## WCl₂ adsorbed on the Si-terminated (112) surface of tetragonal WSi₂
rev-vdW-DF2 results
closest W(ads)–Si(surf) contact: 2.48 angstrom
shortest W_ads–W_surf distance: 3.18 angstrom
closest Cl(ads)–Si(surf) contact: 2.22 angstrom
length of the longest W-Cl bond within the adsorbed species: 2.65 angstrom